We ran PW91 on YTi3N4 [Pm-3m] (remark: doubtful: it includes the strain energy of another functional's geometry) and found that its energy of mixing from YN and TiN in the Fm-3m structure is 228.0 meV/atom.